Simulation summary

K2NaNbSe4 (space group I-42m), (001) surface, 10.9 Å film
functional: MS2
remark: doubtful: it includes the strain energy of another functional's geometry
surface energy: 0.28 J/m2

LaSeO₃F (010) (space group No. 11), 14.7 Å thick layer
functional: SevenNet-0 (machine-learned potential)
remark: doubtful: the cells may differ in a second way, such as a distortion that only some of them made, so their differences needn't come from the stated change
surface energy: 0.34 J/m2

ScNi2Ga (space group Fm-3m), (110) surface, 10.5 Å film
functional: HSE12s
remark: doubtful: it includes the strain energy of another functional's geometry
surface energy: 1.47 J/m2

Y₄RuPt₃ intermetallic (space group No. 123), (110) facet, 9.7 Å thick layer
functional: optPBE-vdW
remark: doubtful: it includes the strain energy of another functional's geometry
surface energy: 1.31 J/m2